tetragonal strontium oxide (SrO2) in I4/mmm, tetragonal
functional: HSE06
mean electron mass: 0.59 electron masses

trigonal lead cadmium sulfide (PbCd2S3) in P3m1, trigonal
functional: PBEsol
remark: doubtful
mean electron mass: 0.76 electron masses

C8H18N4O6 in P21/c
functional: rVV10
remark: doubtful
mean electron mass: 4.86 electron masses

triclinic C10H6Te2 in P-1, triclinic
functional: HSE06+D3
mean electron mass: 1.78 electron masses

C2F4 in P21/c, at 2 GPa
functional: r2SCAN+D3(BJ)
mean electron mass: 1.92 electron masses

monoclinic ordered Sn0.75Si0.25SSe in P2/m, monoclinic
functional: rev-vdW-DF2
mean electron mass: 0.34 electron masses

orthorhombic Cs2SeS2 in Cmc21, orthorhombic
functional: r²SCAN
mean electron mass: 0.62 electron masses

rhombohedral NaLiGeTeO6 in R3, rhombohedral
functional: PBEsol
mean electron mass: 0.48 electron masses

C4Cl3CoO4Ge in R3, on the lattice of C4Cl3CoO4Sn
functional: r2SCAN+rVV10
mean electron mass: 2.56 electron masses

C6H12N3OP in R3m, at 2 GPa
functional: HSE06+D3
mean electron mass: 0.94 electron masses

C6H3I3 in P212121, at 4.5 GPa
functional: mTASK
mean electron mass: 1.08 electron masses

alpha-CF4 in C2/c, monoclinic, at p = 1 GPa
functional: optB86b-vdW
mean electron mass: 0.68 electron masses